Calculated properties

MnSi2 (P4/mmm) / RPA@PBEsol (remark: doubtful: it includes the strain energy of another functional's geometry) / heat of formation: -0.24 eV/atom